Ge₄SeS₃ in P-1, Mg interstitial defect (Mgᵢ), alloy with ordered site occupancies
functional: hybrid DFT (HSE06)
remark: a lower state may be missing; the guest may have taken a host atom's site; this method missed its lab check
trap level E_t − E_v (2+/0): 0.74 eV
trap depth E_c − E_t (2+/0): 0.90 eV

Ni-Al compound Ni₂Al₃ in P-3m1, Ni2Al3-type (D5₁₃), [0001] uniaxial-stress tension
functional: DFT (r2SCAN)
transverse strain along [2-1-10] at 1% tensile strain: -0.2 %
transverse strain along [2-1-10] at 2.5% tensile strain: -0.5 %
transverse strain along [2-1-10] at 5% tensile strain: -1.0 %
transverse strain along [2-1-10] at 7.5% tensile strain: -1.4 %
transverse strain along [2-1-10] at 10% tensile strain: -1.9 %
transverse strain along [2-1-10] at 12.5% tensile strain: -2.4 %

Ga₇AlAs₈ (gallium aluminum arsenide) in F-43m, Cl interstitial defect (Clᵢ), alloy with ordered site occupancies
functional: hybrid DFT (HSE06)
remark: a lower state may be missing; spin-orbit coupling matters here, and is left out; this method missed its lab check
trap level E_t − E_v (1+/1−): 0.94 eV
trap depth E_c − E_t (1+/1−): 0.54 eV

a-InGaZnO (In:Ga:Zn = 3:2:1), O atom (bonded to 4 In; 2.73 Å from the defect) at an O vacancy (charge +2; the missing O was bonded to 4 In; nearest metals In at 2.2 Å, In at 2.4 Å, In at 2.5 Å, In at 2.5 Å and In at 3.0 Å)
functional: DFT (r2SCAN)
remark: such values missed their lab check; a learned potential made the glass
NQCC C_Q for ¹⁷O: 3.69 MHz
quadrupolar asymmetry parameter η_Q: 0.74

Pca2₁ Hf₀.₇₅Zr₀.₂₅O₂ with 3.12% Sr on cation sites, compensated by vacancies on 1.56% of O sites, σ = 0, Hf₂₃Zr₈SrO₆₃ SQS (one configuration), homogeneous P reversal through Pbcm, O anions traversing the metal planes
functional: HSE06 on r2SCAN+rVV10 geometries
remark: not checked against measurements
switching barrier E_b: 181.7 meV per formula unit

TaAl₃ (tantalum trialuminide) in I4/mmm, D0₂₂, compression along [110] with every stress except the axial one relaxed
functional: DFT (r2SCAN)
remark: past the first instability in r2SCAN
stiffness of the softest long-wavelength acoustic mode at 14% compressive strain: 21.7 GPa
stiffness of the softest long-wavelength acoustic mode at 16% compressive strain: 3.0 GPa
stiffness of the softest long-wavelength acoustic mode at 18% compressive strain: -18.0 GPa
stiffness of the softest long-wavelength acoustic mode at 20% compressive strain: -43.9 GPa
stiffness of the softest long-wavelength acoustic mode at 30% compressive strain: -259.2 GPa

a-In-Ga-O (cation ratio In:Ga = 1:1), O atom (bonded to 1 In and 2 Ga at 1.85 to 2.18 Å), quenched sample no. 7, free of defects
functional: LAK on r2SCAN geometries
remark: such values missed their lab check; a learned potential made the glass; the sign means little, as η is near 1
NQCC C_Q for ¹⁷O: 2.34 MHz

low-cristobalite SiO₂ (101) facet terminated by single silanols at 4.9/nm², N atom (in a molecule with no bond to the surface; bonded to 2 C and Zr; one of 4 alike) of intact adsorbed Zr(NMe2)4, θ = 0.61 nm⁻²
functional: r2SCAN+rVV10
remark: at best metastable, as a reacted form is lower
internuclear distance of the nitrogen-carbon bond: 1.45 Å
internuclear distance of the nitrogen-zirconium bond: 2.02 Å
vertical distance above the highest heavy atom of the adsorbate-free surface: 2.7 Å

individual C atom on a suspended, defect-free single-layer h-BN membrane, activated complex for permeation
functional: r2SCAN+rVV10
remark: bonds of the sheet break open
absolute height relative to the sheet midplane: 1.15 Å
AIM atomic charge q(C): -0.30 e
PAW-sphere magnetic moment of C: 0.06 μB
minimum C(guest)–N(sheet) distance: 1.32 Å
minimum C(guest)–B(sheet) distance: 1.54 Å
maximum displacement of the membrane atoms: 1.58 Å

amorphous In-Ga-Zn oxide (In:Ga:Zn = 1:3:6), In atom (bonded to 6 O; 2.77 Å from the defect) at interstitial H (charge +1; as a hydroxyl; nearest metals Zn at 2.3 Å, Zn at 2.4 Å, Zn at 2.5 Å, Zn at 2.6 Å and In at 2.8 Å)
functional: DFT (r2SCAN)
remark: such values missed their lab check, which had only other elements; a learned potential made the glass; includes a lasting rearrangement of the glass
C_Q(¹¹⁵In): 232 MHz
quadrupolar asymmetry parameter η_Q: 0.75

a-Ga-Zn-O (cation ratio Ga:Zn = 5:1), Ga atom (bonded to 5 O; 2.77 Å from the defect) at an O vacancy (charge 0; the missing O was bonded to 3 Ga; nearest metals Ga at 1.5 Å, Ga at 1.6 Å, Ga at 2.8 Å, Ga at 3.1 Å and Ga at 3.7 Å)
functional: HSE06 on r2SCAN geometries
remark: such values missed their lab check; a learned potential made the glass
⁷¹Ga quadrupole coupling constant (C_Q): -33.4 MHz

lone B adatom on W-terminated WC(0001) with nothing else adsorbed
functional: rev-vdW-DF2
remark: the same calculation in r2SCAN+rVV10 missed its lab check on barriers
lowest hopping diffusion barrier: 0.216 eV

2H-WSe₂ (P63/mmc) containing 2.0×10²¹ cm⁻³ substitutional Cl_Se defects (6.25% of Se sites), neutral dopants periodically arranged in the layered bulk, cell fixed to the undoped r2SCAN+rVV10 one, spin-orbit interaction omitted
functional: LAK on r2SCAN+rVV10 geometries
remark: the same calculation in HSE06 missed its lab check
computed change in E_g on adding as many electrons to the undoped host in jellium: 0.000 eV

heavily Se-doped GaAlAs₂ (P-4m2) with 3.12% substitution on the As sublattice (6.8×10²⁰ cm⁻³), ordered alloy supercell, periodic charge-neutral doping, pristine r2SCAN lattice constants, SOC not included
functional: LAK on r2SCAN geometries
remark: the same calculation in HSE06 missed its lab check
rigid-band blue shift of the absorption edge of the undoped host at the same electron density: 0.254 eV
optical effective mass for the same electron doping modeled by a rigid Fermi-level shift in the undoped host: 0.354 m₀
unscreened free-carrier plasma energy from rigid filling of the undoped host's conduction bands to the same electron concentration: 1.63 eV

Te-substituted AlN (P63mc, N-site dopant fraction 2.78%, dopant concentration 1.3×10²¹ cm⁻³), periodic neutral doping, host r2SCAN lattice, single mirror plane at the site, without spin-orbit coupling
functional: TASK on r2SCAN geometries
remark: not checked against measurements; the valence band edge is ill-defined
ΔE on doping, lowest split VBM level (minority spin): -0.253 eV
minority-spin spectral weight of the lowest level of the split valence band edge: 61 %
energy shift on doping of the second-lowest component of the split valence band maximum in the minority-spin channel: 0.522 eV
spectral weight of the 2nd-lowest sublevel of the split VB edge for minority spin: 33 %

(111) face of bare aluminum, ordered monolayer of the phosphonic acid C12H11O3P (R-PO(OH)2 → RPO3H* + ½ H2, R = biphenyl-4-yl), molecular coverage 3.63 nm⁻², 1 per periodic cell
functional: rev-vdW-DF2
remark: not checked against measurements; a thicker slab binds a little more weakly
energy of reaction per attached molecule starting from the unfunctionalised substrate and the gas (negative if downhill): -3.15 eV
reaction energy per unit area relative to the uncoated surface and gas-phase molecules (negative = favorable): -11.4 eV/nm²

InF3(01-12), ligand transfer F* + HBr → Br* + HF, which hands Br to a top In atom (originally bonded to 6 F), 1.17 nm² cell
functional: transition-state theory on r2SCAN+rVV10
remark: this method missed its lab check on barriers
log10 of the kinetic constant in s⁻¹ for the adsorbed molecule passing over the barrier at 150 °C: 11.2
log10 of the kinetic constant in s⁻¹ for the adsorbed molecule passing over the barrier at 250 °C: 11.4
log10 of the kinetic constant in s⁻¹ for the adsorbed molecule passing over the barrier at 350 °C: 11.6

ZnO (zinc(II) oxide), vanadium replacing Zn, spin magnetic moments of 0 and 1 μB in charge states +3 and +2, respectively
functional: hybrid DFT (HSE06)
remark: such barriers missed their lab check, and real ones can be far lower
classical electron trapping barrier from configuration-coordinate potential energy curves, defect charge +3 before capture: 0.10 eV
Marcus barrier for conduction-band electron capture by the +3 charge state: 0.13 eV
height of the crossing point above the initial-state minimum in the configuration coordinate diagram, hole capture at q = +2: 0.04 eV
Marcus barrier for hole capture in charge state +2: 0.04 eV

polar orthorhombic (Pca21) Hf0.5Zr0.5O2 with Sr on 6.25% of the cation sites and compensating vacancies on 3.12% of the O sites, (001) film at +2% biaxial strain, one quasi-random Hf15Zr15Sr2O62 cell, single domain, axis 1 the long one and 3 along the polarization as counted from fluorite
functional: DFT (r2SCAN)
remark: not checked against measurements
effective d33 of a film clamped by its substrate, along the film normal: -6.31 pm/V

a-Al₂O₃ with OH coverage of 7.2 nm⁻², W atom (in F5W; bonded to 5 F, and to O of the surface) of the adsorbed product of the step O-H* + WF6 → O-WF5* + HF, θ = 0.90 nm⁻²
functional: PBEsol ΔSCF on r2SCAN+rVV10 geometries
remark: its lab check passed, but had no case like this; one small patch, and a learned potential made the glass; the surface is metastable, as it has a lower form; its calibration, in a metal, may not carry over; the product may have lower forms; less sure, as electrons probably drifted into a level that the hole pulls down; functionals disagree widely; less sure for a transition metal in a compound
binding energy E_b of the tungsten 4f7/2 level with respect to the vacuum level of the surface without adsorbates (calibrated to one measured line): 42.05 eV

amorphous Ga-Zn oxide (Ga:Zn = 1:2), Zn atom (bonded to 4 O; 3.85 Å from the defect) at an O vacancy holding two H (charge 0; as two H on metals; the missing O was bonded to 2 Ga and 1 Zn; nearest metals Zn at 1.7 Å, Ga at 2.3 Å, Ga at 2.3 Å, Zn at 3.4 Å and Ga at 3.4 Å)
functional: HSE06 on r2SCAN geometries
remark: such values missed their lab check; a learned potential made the glass
⁶⁷Zn quadrupole coupling constant (C_Q): 29.4 MHz

wz-CdS (P6_3mc) with 2.78% In substitution on the Cd sublattice, 5.5×10²⁰ cm⁻³, neutral dopant repeated periodically, cell clamped at the dopant-free r2SCAN+rVV10 lattice, SO coupling ignored
functional: LAK on r2SCAN geometries
remark: not checked against measurements
E_V(doped) − E_V(undoped) with the host cores aligned: -0.030 eV
band-unfolding weight of the VBM state: 96 %
projection of the VBM state onto In: 0.1 %
host-core-aligned shift of the conduction band minimum (CBM) with doping: -0.095 eV
fraction of spectral weight preserved at the conduction band edge: 97 %
In contribution to the conduction band minimum: 5.8 %

an extra Ni atom in amorphous Zn2SiO4, Fermi level at mid-gap
functional: DFT (r2SCAN)
remark: not checked against measurements; a learned potential made the glass
q of the most stable charge state: 2 e

rutile titania in P4₂/mnm, Pt replacing Ti (PtTi), charge -1, spin 1/2, about D2h symmetry, nucleus: Ti with 6 O at 1.91 to 2.01 Å, 2.95 Å from the atom with the most spin, mean of 2 alike
functional: PBEsol on HSE06 geometries
remark: hardly checked against measurements for such a metal; the orbital term is left out, and may be large
⁴⁷Ti anisotropic hyperfine coupling b (A∥ = a + 2b): -0.49 MHz